Computed values

Calculations on orthorhombic AgCu2PS4 [Pmn2_1, orthorhombic] with vdW-DF2 yield a computed largest eigenvalue gap in the neighborhood of the Fermi level of 1.132 eV and a computed E_LUMO − E_HOMO of 1.132 eV.
Calculations on the (101) facet of tetragonal YbPb [P4/mmm, tetragonal] (film 11.0 angstroms in thickness) with r2SCAN+D3(BJ) yield an E_vac − E_F of 3.8 eV.
With PBEsol, we obtain for the (10-10) facet of hexagonal HfMoAs [P-62m, hexagonal] (film 6.1 angstroms in thickness) an E_vac − E_F of 4.1 eV.
Calculations on hexagonal Mg4Pd2GaAl [P-6m2, hexagonal] with PET-OMAD-S (machine-learned potential) yield a single-crystal elastic constant C44 of 37.57 GPa, a Hill-averaged Poisson ratio of 0.281, a speed of sound (longitudinal, polycrystalline) of 5.242 km/s, a S-wave velocity of the polycrystalline material of 2.893 km/s and a Debye temperature derived from elastic moduli of 368.1 K.
Calculations on the (110) facet of tetragonal BaAu2Si [I4_1/amd, tetragonal] (film 3.8 angstroms in thickness) with MS-B86bl yield a CBM depth below vacuum of 3.1 eV.
With PBEsol, we obtain for rhombohedral Y2Hf3Zn2 [R3m, rhombohedral] a density of states within about 0.4 eV of the Fermi energy of 0.699 states/eV per atom.
With r²SCAN, we obtain for a cadmium dopant on an indium site in monoclinic MgCuInTe3 [Cm, monoclinic] (substituted fraction x = 1/6) a unit-cell edge length a of 14.86 Å, a unit cell dimension b of 4.431 Å, a length of lattice vector c of 6.336 Å, an average distance from the impurity site to the 4 nearest atoms of 2.828 Å and a ΔV_atom/V_atom of -0.032 %.
Calculations on an arsenic dopant on a silicon site (next to 6 Pt and 3 Ti) in monoclinic Ti3Pt4Si4 [C2/m, monoclinic] (substituted fraction x = 1/12) with r²SCAN yield a unit-cell edge length a of 7.833 Å, a unit cell dimension b of 12.66 Å, a length of lattice vector c of 3.913 Å, an average distance from the impurity site to the 9 nearest atoms of 2.637 Å and a ΔV_atom/V_atom of 0.923 %.
Calculations on tetragonal BaMg2Sb2 [I4/mmm, tetragonal] with HSE06 yield a computed largest eigenvalue gap in the neighborhood of the Fermi level of 0.857 eV and a computed E_LUMO − E_HOMO of 0.857 eV.
With r²SCAN, we obtain for the (100) facet of orthorhombic ZrTiN [Pmn2_1, orthorhombic] (film 6.3 angstroms in thickness) a computed band gap of 0.0 eV.
With vdW-DF2, we obtain for a nitrogen dopant on an oxygen site (site 1 of 3) in thortveitite-type ytterbium pyrosilicate (4.76% N doping) a density of states within about 0.4 eV of the Fermi energy of 0.160 states/eV per atom.
Calculations on the (001) surface of ScPtAl [Pnma] (3.8 Å film) with SevenNet-l3i5 (machine-learned potential) yield an E_surf of 1.3 J/m².